Computed values

DFT-r2SCAN run on Y12Co6Si (space group Im-3) finished: DOS(EF) = 0.52 per eV per atom